Computed values

HCHO adsorbed on Al-terminated Ni2Al3(10-11) was studied in rev-vdW-DF2, where its shortest bond from adsorbate C to surface Al equals 2.09 Å, its shortest bond from adsorbate O to surface Al equals 1.88 Å, its C-H bond length within the adsorbate equals 1.10 Å and its C-O bond length within the adsorbate equals 1.49 Å.